At the phonons at Γ and the response to a field (r2SCAN) level, AlSiCN (No. 156) shows a static relative permittivity supplied to AMSET of 9.4 and a polar phonon effective energy ħω_eff of 114 meV. At the phonons at Γ and the response to a field (r2SCAN+rVV10) level, Na2CdSnS4 (No. 82) shows a static relative permittivity supplied to AMSET of 7.6 and a polar phonon effective energy ħω_eff of 32 meV. According to phonons at Γ and the response to a field (r2SCAN), ordered Mg0.2Zn0.8Se (No. 156) has a static relative permittivity supplied to AMSET of 8.8 and a polar phonon effective energy ħω_eff of 32 meV. According to phonons at Γ and the response to a field (r2SCAN), α-Mg2V2O7 has a static relative permittivity supplied to AMSET of 8.3 and a polar phonon effective energy ħω_eff of 75 meV. At the phonons at Γ and the response to a field (r2SCAN) level, AgAlTe2 (No. 122) (temperature: 600, bands: hse06, carriers: electrons, doping: 19) shows a static relative permittivity supplied to AMSET of 9.5 and a polar phonon effective energy ħω_eff of 27 meV. According to phonons at Γ and the response to a field (r2SCAN+rVV10), Cd2ZnS3 (Cc) has a static relative permittivity supplied to AMSET of 8.9 and a polar phonon effective energy ħω_eff of 38 meV. According to phonons at Γ and the response to a field (r2SCAN+rVV10), K2PtS2 (No. 71) (temperature: 600, bands: hse06, carriers: electrons, doping: 19) has a static relative permittivity supplied to AMSET of 8.1 and a polar phonon effective energy ħω_eff of 22 meV. At the phonons at Γ and the response to a field (r2SCAN+rVV10) level, CsSnSe3 (P-1) shows a static relative permittivity supplied to AMSET of 10.1 and a polar phonon effective energy ħω_eff of 15 meV. At the phonons at Γ and the response to a field (r2SCAN+rVV10) level, Li3As (No. 194) shows a static relative permittivity supplied to AMSET of 11.1 and a polar phonon effective energy ħω_eff of 41 meV. According to phonons at Γ and the response to a field (r2SCAN+U), LiCuV2O6 (R3) (temperature: 300, bands: hse06, carriers: electrons, doping: 19) has a static relative permittivity supplied to AMSET of 26.2 and a polar phonon effective energy ħω_eff of 57 meV. At the phonons at Γ and the response to a field (r2SCAN) level, PtSnTe (No. 198) shows a static relative permittivity supplied to AMSET of 36.9 and a polar phonon effective energy ħω_eff of 19 meV. At the phonons at Γ and the response to a field (r2SCAN+rVV10) level, CsTeSe3 (P21/c) shows a static relative permittivity supplied to AMSET of 16.1 and a polar phonon effective energy ħω_eff of 14 meV.